Calculated properties

[LAK on r2SCAN geometries] amorphous phase of InGaZnO4 (270 K/ps quench), O atom (neighbours Ga at 1.84 Å (which has 4 O), Zn at 1.99 Å (4 O), Zn at 2.04 Å (4 O); 1.84 Å from the defect) at an O vacancy holding one H (charge +1; as H on metal; the missing O was bonded to 1 In and 2 Zn; nearest metals Zn at 1.8 Å, In at 2.2 Å, Zn at 2.3 Å, In at 2.8 Å and Ga at 3.1 Å) (remark: such values missed their lab check; a learned potential made the glass; includes a lasting rearrangement of the glass; the sign means little, as η is near 1): ¹⁷O quadrupole coupling constant (C_Q) = 2.62 MHz, asymmetry parameter η of the electric field gradient tensor = 0.91